Calculated properties

Calculations on Ru_i migration in indium monophosphide (zinc-blende, q = +1, unpaired electrons: 3) with RPA+ on HSE06's orbitals (remark: The search reached its limit of time before it had tried every likely hop, so a lower path is likelier than usual) yield a 3D migration barrier of 0.57 eV.